Simulation summary

Task: estimate the GGA-PBE result for brookite TiO2 in Pbca (-3% uniaxial strain along [001]).
Answer: orientationally averaged effective hole mass (harmonic average) 1.556 mₑ, strain energy per atom 6.427 meV/atom and axial stress under uniaxial loading (tensile positive) -6.054 GPa
Experiment gives unstrained TiO2 (anatase, I41/amd) a hole mass of 0.8 m_e (298 K).

Q: What does PBE+U give for SrCoB$_{3}$O$_{7}$ in Cmme?
A: The magnetic moment per atom is 0.0 μB/atom.

Q: What does GFN1-xTB (tight binding) give for ordered MoSe$_{0.75}$S$_{1.25}$ in Cm (under biaxial strain of -1.2% in the (100) plane) (remark: doubtful: it relaxed to a cell whose proportions differ from the given one's by over 8%)?
A: The V/N is 18 Å³ per atom.

Task: estimate the GGA-PBE result for B2 W$_{0.5}$Mo$_{0.5}$ in Pm$\bar{3}$m.
Answer: incompressibility 284 GPa

Task: estimate the r²SCAN result for cubic perovskite BaRuO$_{3}$ (P = 4 GPa) (remark: doubtful).
Answer: lowest q = 0 optical phonon frequency ν$_{opt}$ (minus sign if imaginary) 149.9 cm⁻¹

Task: estimate the PET-OMat-S (machine-learned potential) result for Fe$_{3}$CoNi$_{3}$ in Cm (remark: without LO-TO splitting).
Answer: highest Γ-point phonon frequency 284 cm⁻¹

Task: estimate the r²SCAN result for ordered PtGe$_{0.5}$Si$_{0.5}$ in Pmma (under biaxial strain of -1% in the (001) plane).
Answer: V/N 15 Å³ per atom

Q: What does rev-vdW-DF2 give for HfSe$_{2}$ in P$\bar{3}$m1 (with the lattice vectors of HfS$_{2}$)?
A: The DOS within ~0.2 eV of E$_{F}$ is 0.087 states/eV per atom.

Q: What does PBE0@PBE give for cubic LaAlO$_{3}$ in Pm$\bar{3}$m (uniaxial strain ε = -3% along [110])?
A: The theoretical E$_{gap}$ is 5.6 eV.
In the lab, unstrained LaAlO3 (amorphous) shows a band gap of 5.6 eV.

Task: estimate the rVV10 result for hexagonal Ge$_{2}$Sb$_{2}$Te$_{5}$.
Answer: theoretical minimum direct band gap 0.385 eV
In the lab, it shows an optical gap of 0.5 eV (hexagonal).

Task: estimate the MACE-MPA-0 (machine-learned potential) result for Pb2RuSnO6 in Pmm2 (remark: without LO-TO splitting).
Answer: highest Γ-point phonon frequency 688 cm⁻¹

Task: estimate the HSE06@PBE result for ordered PbZnSe$_{0.5}$S$_{0.5}$Te in P3m1.
Answer: theoretical minimum direct band gap 1.791 eV

Q: What does r²SCAN give for AgCu$_{2}$Ga in P4/mmm (under biaxial strain of +3% in the (001) plane, other dimensions fixed)?
A: The mean nearest-neighbour distance is 2.622 Å, the shortest center-to-vertex distance in the Ga coordination polyhedron is 2.574 Å and the longest Ga–X distance (X = first-shell neighbor) is 2.574 Å.

Q: What does PBE+U give for NiZnV2O7 in C2?
A: The magnetic moment per atom is 0.2 μB/atom.

Task: estimate the PET-MAD-S 1.6 (machine-learned potential) result for PtPdSe2S2 in P21/c (+1.6% biaxial strain in the (001) plane).
Answer: V/N 23 Å³ per atom

Q: What does GGA-PBE give for ZrSi$_{4}$Ge$_{5}$ in Imm2?
A: The V/N is 24 Å³ per atom.